Calculated properties

TaN (tantalum mononitride) [P-6m2], cleavage fracture on (01-12) planes, WC-type structure, cut between atomic planes 0.42 Å apart, with N outermost on one side and Ta on the other / r²SCAN / dangling-bond density of the as-cut surface: 35.0 per nm² / longitudinal elastic constant normal to the plane: 776 GPa
HfC (hafnium monocarbide) [Fm-3m], cleavage fracture on (111) planes, cut between atomic planes 1.34 Å apart, with Hf outermost on one side and C on the other / r²SCAN / dangling-bond density of the as-cut surface: 32.2 per nm² / longitudinal elastic constant normal to the plane: 502 GPa
BP (boron phosphide) [F-43m], cleavage fracture on (110) planes, cut between atomic planes 1.60 Å apart, with B and P outermost on both sides / r²SCAN / dangling-bond density of the as-cut surface: 13.8 per nm² / longitudinal elastic constant normal to the plane: 416 GPa
Pd2Al3 [P-3m1], cleavage on the (11-20) plane, D513 structure, cut between atomic planes 2.11 Å apart, with Pd and Al outermost on both sides / r²SCAN / dangling-bond density of the as-cut surface: 42.5 per nm² / longitudinal elastic constant normal to the plane: 238 GPa
Si<sub>3</sub>N<sub>4</sub> (silicon nitride) [P6<sub>3</sub>/m], cleavage fracture on (11-21) planes, β-Si3N4-type structure, cut between atomic planes 0.52 Å apart, with Si outermost on both sides / r²SCAN / dangling-bond density of the as-cut surface: 12.7 per nm² / longitudinal elastic constant normal to the plane: 443 GPa
Mg (magnesium metal) [P6<sub>3</sub>/mmc], cleavage fracture on (11-20) planes, cut between atomic planes 1.59 Å apart / r²SCAN / dangling-bond density of the as-cut surface: 42.4 per nm² / longitudinal elastic constant normal to the plane: 71 GPa